formula	symmetry	system	method	remark	result
(110) KRbCl2 surface	Fm-3m	thickness t = 10.8 Å	hybrid DFT (HSE06)	-	ionisation energy 6.39 eV
AuCu3	P63/mmc	neutral Au vacancy, 24-atom cell, Au-rich	r²SCAN-L	doubtful: it includes the strain energy of another functional's geometry	E_f 1.16 eV
BiGa2SbO8	Cmmm	-	hybrid DFT (HSE06)	-	theoretical lowest direct bandgap 1.644 eV; hole eff. mass (directional harmonic avg.) 1.372 m₀
(001) BeAs2 surface	P21/c	thickness t = 11.0 Å	hybrid DFT (HSE06)	-	theoretical lowest direct bandgap 0.807 eV
Mo2WS3Se3	P3m1	vanadium incorporated on the molybdenum sublattice (next to 3 S and 3 Se), site fraction 1/8	vdW-DF2	doubtful: it includes the strain energy of another functional's geometry	energy of substitution -0.15 eV
MnFe6Ga6	Immm	-	hybrid DFT (HSE06)	-	electronic density of states near the Fermi level (within about 0.4 eV) 0.287 states/eV per atom; spin polarisation near the Fermi level -42.55 %; max. atomic spin moment ms 4.141 μB
TiNbWN3	P3m1	-	DFT (r2SCAN)	-	cell length a 2.895 Å; lattice parameter c 8.488 Å
(11-20) Sn2CuPd surface	P-3m1	thickness t = 6.1 Å	N12	-	electronic density of states near the Fermi level (within about 0.2 eV) 0.396 states/eV per atom
Sr4Sn2Bi5	P-1	neutral Bi vacancy (site 3 of 3), 33-atom cell	DFT-PBEsol	-	electronic density of states near the Fermi level (within about 0.4 eV) 0.459 states/eV per atom
Ca3Ni6Cu2Al	C2/m	neutral Ca vacancy (16-fold site), 36-atom cell, from the pure elements	hybrid DFT (HSE06)	doubtful: it includes the strain energy of another functional's geometry	E_f 1.90 eV
MgYAl	P31m	-	hybrid DFT (HSE06)	-	electronic density of states near the Fermi level (within about 0.4 eV) 0.241 states/eV per atom
BiInSc4O	P21/m	-	hybrid DFT (HSE06)	-	electronic density of states near the Fermi level (within about 0.4 eV) 0.631 states/eV per atom
Hf6FeIn2	P-62m	Pb substituting for In, 1 in 6	DFT (LDA)	-	electronic density of states near the Fermi level (within about 0.4 eV) 1.026 states/eV per atom
L10 CuAu	-	lithium incorporated on the copper sublattice, site fraction 1/16	MACE-MPA-0 (machine-learned potential)	-	energy of substitution -1.04 eV
(110) AgYBaSe3 surface	Cmcm	thickness t = 4.0 Å	DFT (r2SCAN)	-	electron affinity χ 3.31 eV
IrAsTe	P213	oxygen incorporated on the arsenic sublattice, site fraction 1/8	DFT-PBEsol	doubtful: the moment doesn't fit the electron count, so bands are partly filled on this k-mesh	net spin magnetisation per cell 0.555 μB; max. atomic spin moment ms 0.093 μB
(100) Ga2Zn3Ag2 surface	C2/m	thickness t = 8.6 Å	DFT (r2SCAN)	-	surface energy 0.94 J/m2
AlKS2	C2	neutral interstitial potassium, simulation box of 32 atoms	r²SCAN+rVV10	doubtful: the moment doesn't fit the electron count, so bands are partly filled on this k-mesh	net spin magnetisation per cell 0.750 μB; max. atomic spin moment ms 0.030 μB
CoTeBr	Pmmn	two-dimensional structure, 2 ML	PBEsol+SOC	-	magnetic moment per atom 0.00 μB per atom
damiaoite (In2Pt)	-	tantalum incorporated on the indium sublattice, 6.25% Ta doping	DFT-PBEsol	doubtful: the k-mesh, or the interpolation on it, may be too coarse	electronic density of states near the Fermi level (within about 0.4 eV) 0.477 states/eV per atom
Ga4Pt2Pd2La3	Immm	-	DFT-PBEsol	-	mass per unit volume 9.483 g cm⁻³; average nearest-neighbor distance 2.693 Å; cell length a 3.995 Å; b-axis length 4.415 Å; lattice parameter c 25.78 Å; mean nearest-neighbour (NN) distance of palladium for a coordination number of 3 2.510 Å
NbMn2	P63/mmc	(10-10) surface, 4.1 Å film	DFT (LDA)	-	electronic density of states near the Fermi level (within about 0.2 eV) 1.600 states/eV per atom; spin polarisation near the Fermi level -16.93 %; max. atomic spin moment ms 3.033 μB
Co2PtNi3	Amm2	(010) surface, 5.1 Å film	PET-OMat-S (machine-learned potential)	doubtful: the cells may differ in a second way, such as a distortion that only some of them made, so their differences needn't come from the stated change	surface energy 2.21 J/m2
CoLaGe2	-	(001) surface slab, around 8 angstroms thick, outermost cobalt swapped out for nickel	DFT-PBEsol	-	vacuum work function 3.95 eV
SrH4N2	I41/amd	(001) surface, 5.5 Å film	hybrid DFT (HSE06)	-	electron affinity χ 1.31 eV
Cd7MgTe8	R3m	antimony incorporated on the tellurium sublattice (site 2 of 8), site fraction 1/24	hybrid DFT (HSE06)	-	energy of substitution 2.02 eV
Ti5Te	Cmmm	(100) surface, 6.0 Å film	DFT (r2SCAN)	-	electronic density of states near the Fermi level (within about 0.2 eV) 1.296 states/eV per atom
Ag2YLa	Fm-3m	-	DFT (r2SCAN)	-	electronic density of states near the Fermi level (within about 0.2 eV) 0.691 states/eV per atom; ⟨vF⟩ 4.043 10⁵ m/s
LuYLa4O9	Cm	neutral interstitial oxygen, 30-atom cell, chemical potentials of the pure elements	DFT (r2SCAN)	-	E_f 0.80 eV
Zr8N2O3	C2/m	-	DFT (r2SCAN)	-	formation energy per atom -1.94 eV per atom
InRhLa	P31m	-	DFT (r2SCAN)	-	cell length a 7.648 Å; lattice parameter c 4.130 Å
Mo2V3ZrN6	P3m1	-	DFT (r2SCAN)	-	formation energy per atom -0.96 eV per atom